DFT results

We ran r2SCAN meta-GGA on monoclinic Li2(BF4)F in C2/m and found that its quadrupole resonance frequency of ⁷Li is 0.171 MHz and its quadrupole coupling of ⁷Li is 0.339 MHz.